{"compound": "silica (SiO2)", "space_group": "#141", "method": "vdW-DF-C09", "elastic stiffness constant C33 [GPa]": 338.9, "elastic stiffness constant C44 [GPa]": 151.0}
{"compound": "Ni3Pt2Mn", "space_group": "#123", "method": "PET-OMat-S (machine-learned potential)", "Voigt–Reuss–Hill shear modulus [GPa]": 75.07, "modulus of elasticity (Hill average) [GPa]": 198.4, "elastic stiffness constant C11 [GPa]": 313.0, "elastic stiffness constant C12 [GPa]": 116.8, "elastic stiffness constant C13 [GPa]": 152.8, "elastic stiffness constant C33 [GPa]": 211.3}